DFT results

r²SCAN+U run on SrNiCo₂O₆ in C2/m finished: energy above the lowest-energy combination of other phases = -27 meV per atom
DFT-r2SCAN run on Cu₃Ge₄As₇ in C2 finished: energy above the lowest-energy combination of other phases = 7 meV per atom, cohesive energy E_c = 3.43 eV atom⁻¹, D(E_F) = 0.33 per eV per atom